DFT results

[PBEsol] AuSnBi (F4̄3m): heat of formation = -0.08 eV atom⁻¹
[PET-OMat-S (machine-learned potential)] FeRu₄CoAl₆ (Amm2) (remark: not the ground state): heat of formation = -0.58 eV atom⁻¹
[PET-OMat-S (machine-learned potential)] La3CoGa3Sn2 (P-62m): heat of formation = -0.60 eV atom⁻¹
[SevenNet-l3i5 (machine-learned potential)] Pt₅Cu (C2/m): heat of formation = -0.06 eV atom⁻¹
[SCAN+rVV10] La₃Li₃Sb₄ (I4̄3d): heat of formation = -0.99 eV atom⁻¹
[r2SCAN] TiNbCo₂Cu (Pmc2₁): heat of formation = -0.05 eV atom⁻¹
[PBEsol] Mg₆CoNiAu₄ (I4/mmm) (remark: doubtful: it relaxed to a cell whose proportions differ from the given one's by over 8%): heat of formation = -0.37 eV atom⁻¹
[r2SCAN] Ir3Co4 (R3m) (remark: doubtful): heat of formation = 0.06 eV atom⁻¹
[rev-vdW-DF2] ZrSn₃Te₇S (Pm): heat of formation = -0.34 eV atom⁻¹
[HSE06] Pd₆CdGa (P6̄m2): heat of formation = -0.48 eV atom⁻¹
[PBEsol] Ba₃Sr₃Ca (P6₃/m): heat of formation = 0.01 eV atom⁻¹
[r2SCAN] Ba₂PbPdO₄ (I4/mmm): heat of formation = -1.92 eV atom⁻¹